Calculated properties

crystal  space group  method  remark  volume [Å³/atom]
tetragonal LaPtAuSi$_2$  P4/nmm  r²SCAN  -  18.9
Cs2CeI6  Fm-3m  GGA-PBEsol  -  45.0
orthorhombic Ba$_2$SrS$_3$  Immm  GGA-PBEsol  -  30.0
orthorhombic Y$_4$As$_3$Sb  Cmmm  PET-MAD-S 1.6 (machine-learned potential)  -  25.9
monoclinic Sn$_2$Ge$_3$Si  Cm  GGA-PBEsol  -  25.9
tetragonal YNi$_4$P$_2$  P4$_2$/mnm  r²SCAN  -  12.7
tetragonal Hf$_5$PtZn$_4$  P4/mmm  r²SCAN  -  17.8
monoclinic La$_2$Cu$_5$PdAl  Cm  GGA-PBEsol  -  17.1
ZrNb3N4  P-6m2  GGA-PBEsol  -  10.7
Ni4ZnO5  C2/m  rigid-ion Morse (force field)  not the ground state  9.2
orthorhombic CaAg$_2$GeS$_4$  I222  r²SCAN  -  21.9
tetragonal PdAg$_8$  I4/mmm  EAM (force field)  -  16.8